Li3CrV2O6 (C2/m) by DFT-HSE06 -> mean free path above which phonons carry half of the heat at 300 K (Boltzmann transport, HSE06) 18.4 nm, four-phonon scattering fraction for heat-carrying phonons at 300 K (BTE, HSE06) 12.5 %
BaO3 (Aea2) by PBE0 -> optical permittivity ε_opt 2.75, lowest zone-center optical phonon frequency 55 cm⁻¹, wavenumber of the highest vibrational mode at the Brillouin zone center with TO–LO splitting 966 cm⁻¹
CeB2O4Cl (P-1) by HSE06+D3 -> magnetic moment per atom 0.12 Bohr magnetons per atom
Au3In2 (P-3m1) by DFT-r2SCAN -> volume per atom 21.2 Å³/atom
Li-Ir-Zn compound Li₆Ir₂Zn (R-3m, No. 166) by DFT-r2SCAN -> mass per unit volume 6.80 g/cc, energy above the convex hull of competing phases 52 meV per atom, cohesive energy 2.97 eV atom⁻¹, DOS at EF 0.29 per eV per atom
Pt3Cd2 (P4/m) by DFT-r2SCAN -> volume per atom 16.6 Å³/atom
Zr₈C₃N₂ (R-3m, No. 166) by r2SCAN, from the optical spectrum -> Drude plasma frequency 2.89 eV
lanthanum aluminum germanide (LaAlGe₂) (P-3m1, No. 164) by r2SCAN with the coupling to phonons -> r2SCAN electronic specific heat coefficient γ, including any spin-orbit correction 6.96 mJ/(mol K²)
titanium niobium carbide (TiNb₃C₄) (R-3m, No. 166) by DFT-r2SCAN -> volume per atom 11.0 Å³/atom
Gd2WO6 (P212121) by derived from displacements and Berry phases for the dielectric response (r2SCAN+U) -> lowest IR-active phonon frequency 89 cm⁻¹
PrY3S6 (P21/m) by r2SCAN+rVV10 -> bulk elastic modulus 78 GPa
strontium gallium oxide (Sr₃Ga₂O₆) (I4/mmm, No. 139), gap: HSE06, wavelength: 589, thickness: 500 by r2SCAN with spin-orbit coupling, by independent particles and with the shift to HSE06's gap, where absorption reaches 1 per μm (remark: by direct transitions alone, 0.69 eV above the indirect gap) -> optical absorption edge (taken at α = 1 μm⁻¹, SOC included) 3.53 eV